Computed values

According to DFT (PBEsol), a neutral Co antisite on the Ni site (site 1 of 4) in IrCoNi4Al6 in #107 (24-atom cell, from the pure elements) has a formation energy E_f of 0.2 eV. According to DFT (PBEsol), the (001) surface of KMnCl3 in P21/m (8.0 Å film) (remark: not the ground state) has a magnetic moment of 1.0 μ_B/atom. According to hybrid DFT (HSE06), Ni substituting for Cu in Y2AuCuSi2 in #187 (1 in 4) has a substitution energy of -0.4 eV. According to hybrid DFT (HSE06), a neutral Zn self-interstitial in ordered ZnSe0.25Te0.75 in #215 (32-atom cell) has a calculated maximum gap around the Fermi energy of 1.385 eV and a calculated HOMO-LUMO gap of 0.150 eV. At the DFT (PBEsol) level, a neutral Sn self-interstitial in ordered Pb2SnS1.5Te1.5 in #156 (48-atom cell, from the pure elements) (remark: doubtful) shows a formation energy E_f of 2.0 eV. According to DFT (r2SCAN), Hg substituting for Al in TiNbMoAl in #99 (1 in 8) has a substitution energy of 1.1 eV. According to HISS, a 2D sheet of GaSF in #58 (2 layers) has an effective mass of electrons of 0.33 m₀. At the BEEF-vdW level, a 2D sheet of FeGeOSe in #29 (2 layers) (remark: not the ground state; doubtful: the cells may differ in a second way, such as a distortion that only some of them made, so their differences needn't come from the stated change) shows a cleavage energy E_cl of 0.1 J/m². According to DFT (r2SCAN), the (001) face of YNiAl3 in #62 (5.3 Å film) has a work function Φ of 3.1 eV. According to MS-B86bl, a (100) film of Ru4Ir4Co (about 8 Å thick (on the ordered crystal's own axes), with Pt for the outermost Ir) has a magnetic moment of 0.2 μ_B/atom. At the hybrid DFT (HSE06) level, W substituting for Si in wurtz-stannite MgCu2SiSe4 (12.5% W) shows a calculated maximum gap around the Fermi energy of 1.570 eV, a calculated HOMO-LUMO gap of 1.570 eV, a cell spin magnetic moment of 2 Bohr magnetons and a maximum spin magnetic moment on a single atom of 1.299 Bohr magnetons. At the MACE-MPA-0 (machine-learned potential) level, CsCrSe2 in #166 shows a VRH shear modulus G of 21.65 GPa, an E_VRH of 54.00 GPa, a c11 of 71.16 GPa, a c12 of 20.35 GPa, a c13 of 17.72 GPa and a c33 of 66.79 GPa. At the DFT (PBEsol) level, the (110) face of orthorhombic nickel monogermanide in #62 (4.3 Å film) shows a D(E) averaged from about 0.2 eV below to about 0.2 eV above E_F of 0.733 states/eV per atom. At the DFT (PBEsol) level, Ta2RuAl3 in #194 shows a bulk modulus B of 191 GPa. At the DFT (r2SCAN) level, a neutral C vacancy (site 2 of 3) in Hf4MoC5 in R-3m (30-atom cell) shows a D(E) averaged from about 0.4 eV below to about 0.4 eV above E_F of 0.274 states/eV per atom. According to PBEsol+SOC, HfTiV3Mo2 in #12 (remark: doubtful: it includes the strain energy of another functional's geometry) has an alloy formation enthalpy from the R-3m parent compounds Ti2V3Mo2 and Hf2V3Mo2 of 3.833 meV atom⁻¹.